We ran r2SCAN+rVV10 on tetragonal (P42/nmc) ZrO2 with In on 3.12% of the cation sites and Nb on 3.12% of the cation sites (stress-free, one quasi-random Zr30InNbO64 cell) and found that its effective number of nearest neighbors of In is 6.1, its average bond length of In is 2.182 Å, its effective number of nearest neighbors of Zr is 6.6, its average bond length of Zr is 2.153 Å, its effective number of nearest neighbors of Nb is 4.3 and its average bond length of Nb is 1.925 Å.
We ran r2SCAN+rVV10 on P42/nmc tetragonal Hf₀.₅Zr₀.₅O₂ containing 6.25% germanium on the metal sites (film constrained in plane to the (001) net of the polar phase, biaxially strained by +2%, own lowest-energy orientation, alloy modeled by one Hf₁₅Zr₁₅Ge₂O₆₄ SQS) (remark: the tetragonal cell is distorted, and is tetragonal only on average) and found that its density (ρ) is 7.855 g cm⁻³ and its effective polar phonon frequency is 297 cm^-1.
We ran optB88-vdW//r2SCAN+rVV10 on the reaction imidazole → N2C3H3* + H* (by N-H scission, with the H going to the surface's N) on bare TiN(100) slab (1.16 nm² supercell) (remark: r2SCAN+rVV10 missed its lab check on barriers) and found that its apparent activation energy relative to the separated reactants is -0.17 eV.
We ran rev-vdW-DF2 on SiF₂CH₃ on the Co/Si-terminated (100) surface of CoSi (remark: this method missed its lab check) and found that its energy of formation from CH₄(g), SiH₄(g), HF(g) and H₂(g) is -3.35 eV.
We ran r2SCAN+rVV10 on the reaction Si-O + HCl → Si-Cl + H-O of one molecule with one Si-O bond in methyl-terminated OSG (SiCOH) with Me/Si ≈ 0.67 (Si₂₇C₁₈O₄₅H₅₄ cell) (scission of a representative 1.62 Å bond, with 4 O around the attacked silicon and 2 Si subtending 145° at the leaving oxygen) (remark: barely checked against measurements; the glass is a bond-switching model; probably about 0.2 eV too low, to judge by coupled cluster on molecules) and found that its transition-state energy relative to the gas-phase molecule and pristine glass is 1.25 eV and its barrier to reaction from the molecule's energetically most favourable state beside the bond is 1.65 eV.
When the band of the C-C stretch of CH bonded to two C and Ru (the 2nd highest in wavenumber of 4 such; one mode per cell) at the reacting site after the step aniline → NHPh* + H* (aniline dissociates at a bond to H) on adsorbate-free Ru(0001) (cell area 1.0 nm²) is calculated with r2SCAN+rVV10 (remark: such values missed their lab check in r2SCAN+rVV10; the product may have lower forms), the band position (harmonic approximation) is 1365 cm^-1 and the harmonic band position after H → D exchange is 1350 cm^-1.
When layered hexagonal (held flat) Al0.67Sc0.33N with Mg on 2.08% of the cation sites and O on 2.08% of the anion sites (stress-free, one quasi-random Al31Sc16MgN47O cell) is calculated with LDA (remark: not checked against measurements), the lattice parameter a is 3.411 Å and the lattice constant c is 4.232 Å.
We ran r2SCAN on a copper interstitial defect in AlTa₂C (P6₃/mmc) and found that its μ(Cu) is 0.0 μ_B, its relaxation volume is 7.9 Å^3, its minimum Cu-Al distance is 2.21 Å and its minimum Cu-Ta distance is 2.80 Å.
When the gas-phase addition Ta((CH3)3CN)(N(CH3)2)3 + H2 → TaH((CH3)3CNH)(N(CH3)2)3 is calculated with PBE0-D3(BJ)//ωB97X-D3(BJ) (remark: not checked against measurements), the activation enthalpy ΔH‡ at 298 K for the singlet pathway from isolated reactants is 101.7 kJ/mol.
When HfO₂ (polar orthorhombic Pca2₁) doped with Dy on 6.25% of the cation sublattice and charge-balanced by vacancies on 1.56% of O sites (stress-free, one SQS (Hf₃₀Dy₂O₆₃), homogeneous switching, polar layers become spacers and spacers become polar) is calculated with r2SCAN+rVV10 (remark: this method missed its lab check; another path to the same state is lower; real films switch at far lower fields), the E_c,int from the path's maximum slope, forward direction is 17.2 MV/cm and the intrinsic coercive field for backward switching, from the steepest slope of the energy path is 14.8 MV/cm.
When an O atom (bonded to 4 In; 2.70 Å from the defect) at an O vacancy holding one H (charge +1; as H on metal; the missing O was bonded to 3 In and 1 Zn; nearest metals In at 2.1 Å, In at 2.3 Å, Zn at 2.4 Å, In at 2.7 Å and Zn at 3.1 Å) in non-crystalline In–Ga–Zn oxide with [In]:[Ga]:[Zn] = 4:2:3 is calculated with r2SCAN (remark: such values missed their lab check; a learned potential made the glass), the C_Q(¹⁷O) is -3.85 MHz and the asymmetry parameter of the nuclear quadrupole interaction is 0.34.
When migration of the nitrogen interstitial in cobalt (P6₃/mmc) (ferromagnetic, highest transition state on the 3D diffusion path, N with 4 Co neighbors) is calculated with RPBE, the minimum N-Co distance is 1.73 Å, the distance between the N atom and the closest Co site of the perfect lattice is 1.41 Å and the jump length of N is 1.51 Å.